DFT results

According to DFT (r2SCAN), MnFe2ZnN in No. 123 has a net magnetic moment of 1.62 μB per atom.
According to PBEsol on HSE06 bands+SOC, NaGaS2 in No. 164 has an electron mobility at 300 K (mean over directions) of 34.69 cm²/(V s), an electron mobility at 300 K (in the basal plane) of 47.99 cm²/(V s), an electron mobility at 300 K (along c) of 8.081 cm²/(V s), a hole mobility at 300 K (mean over directions) of 17.87 cm²/(V s), a hole mobility at 300 K (in the basal plane) of 25.93 cm²/(V s) and a hole mobility at 300 K (along c) of 1.744 cm²/(V s).
According to SOGGA, Tl2ZrCl4Br2 in No. 12 has a mean electron effective mass of 1.73 electron masses.
According to hybrid DFT (HSE06), ZnPd2Cu in Fm-3m has a lowest optical phonon at the zone centre (negative if imaginary) of 154.8 cm⁻¹.
According to DSH, Hf2N2Se in P63/mmc (-0.75% biaxial strain in the (0001) plane) has a calculated band gap of 1.62 eV.
At the rev-vdW-DF2 level, Cs2Ag2HfSe4 in No. 21 shows a formation energy of -1.03 eV per atom.
At the DFT-PBEsol level, Cs2WO2S2 in No. 15 ((001) in-plane biaxial strain of -1.5%) shows a lowest optical phonon at the zone centre (negative if imaginary) of 23.43 cm⁻¹, a mean electronic relative permittivity of 3.397 and a long-wavelength refractive index (mean over directions) of 1.843.
At the DFT (r2SCAN) level, FePtPdNi5 in P4/mmm shows a net magnetic moment of 0.91 μB per atom.
According to hybrid DFT (HSE06), Y5Pb2O12 in No. 12 (in the Y5Ge2O12 lattice) has a density of states within about 0.4 eV of the Fermi level of 0.426 states/eV per atom.
According to MACE-MPA-0 (machine-learned potential), MnZnCo2Se4 in No. 111 (remark: doubtful: it relaxed to a cell whose proportions differ from the given one's by over 8%) has a volume of 20.8 Å³ per atom.
At the SG4 level, Cu4In in No. 87 shows a formation energy of 0.00 eV per atom.
According to DFT (r2SCAN), TiPtRhZn in No. 119 has a resistivity at 300 K of 11.2 μΩ cm.
According to DFT (r2SCAN), MnRuAs4 in P2/m (remark: doubtful) has a shear modulus (Hill average) of 85.34 GPa, a Young's modulus (Hill average) of 203.4 GPa, a Poisson's ratio (Hill average) of 0.192, a longitudinal speed of sound in a polycrystal of 5.498 km/s, a transverse speed of sound in a polycrystal of 3.396 km/s and an elastic Debye temperature of 433.4 K.
According to DFT-PBEsol, BaRh2GeP in I4mm has a bulk modulus of 85 GPa.
At the DFT (r2SCAN) level, BaPt2Al2 in No. 139 shows a formation energy of -1.00 eV per atom.
According to PET-MAD-S 1.6 (machine-learned potential), BaPdTe in No. 187 has a shear modulus (Hill average) of 26.96 GPa, a Young's modulus (Hill average) of 70.06 GPa, an elastic constant C11 of 110.8 GPa, an elastic constant C12 of 55.69 GPa, an elastic constant C13 of 30.79 GPa and an elastic constant C33 of 81.21 GPa.